Computed values

| Compound | Symmetry | Case | Functional | Magnetization M [Bohr magnetons per atom] | measured |
|---|---|---|---|---|---|
| NiPd | #187 | - | r2SCAN meta-GGA | 0.55 | - |
| AgV2Sb3 | #115 | at the lattice parameters of AgHf2Sb3 | DFT (PBE) | 0.43 | - |
| TiTaO4 | #115 | under 8 GPa | RPBE | 0.15 | - |
| NiPt | #166 | under 1.5 GPa | DFT (PBEsol) | 0.49 | NiPt (disordered, Fm-3m) at ambient pressure: saturation moment per atom = 0.25 μB (disordered, vibrating sample magnetometer) |